Calculated properties

Calculations on La2Ni3RhGa4 (P-4m2) with DFT-r2SCAN yield a width of hyperbolic range of 0.00 eV and a mean interband ε2 from 800 to 2500 nm of 44.